Calculated properties

- Ga2Al2NP3 (Cm, monoclinic), +2% equibiaxial strain in (100), other strain components zero: HSE06 calculated E_gap 1.18 eV
- beta-oxygen, under biaxial strain of -1% in the (0001) plane: r2SCAN+D3(BJ)+SOC calculated E_gap 2.42 eV
- C6H2B2Br2Se4 (P-1, triclinic), using the C6H2B2Cl2Se4 cell parameters: HSE06+D3(BJ) calculated E_gap 3.82 eV
- lead(II) selenide (PbSe) (I-43m, cubic): PBEsol calculated E_gap 1.98 eV [experimental value: PbSe (phase not stated): band gap = 0.26 eV (300 K, thermal band gap)]
- La4IrRh3Au2 (Cm, monoclinic), uniaxially strained by +1.5% along [100]: HSE06 calculated E_gap 0.00 eV
- In5AlN6 (Pm, monoclinic): r2SCANh calculated E_gap 0.94 eV
- B5N3As2 (Cm, monoclinic): HSE06 calculated E_gap 0.74 eV
- Ta4N5 (I4/m, tetragonal), uniaxially strained by -1.5% along [100]: PBEsol calculated E_gap 0.00 eV
- C8H9N3O2Se2 (P-1, triclinic): DD-RSH-CAM calculated E_gap 4.69 eV
- germanium antimonide (GeSb) (Pmna, orthorhombic), using the SnSb cell parameters: HSE06 calculated E_gap 0.00 eV
- NbTi2SSe5 (P3m1, trigonal): MGGAC calculated E_gap 0.00 eV
- RbAlHf2O6 (P4/mmm, tetragonal): LDA calculated E_gap 2.30 eV
- RbSbF4 (C2, monoclinic): HSE06 calculated E_gap 5.71 eV
- ordered Pb2CdO2Br0.5Cl1.5 (P1, triclinic), under biaxial strain of -0.75% in the (010) plane: DSH calculated E_gap 4.06 eV
- antimonyl iodide (SbOI) (P4/nmm, tetragonal): HSE06+D3 calculated E_gap 1.96 eV
- Mg5Cd (Amm2): HSE06 calculated E_gap 0.00 eV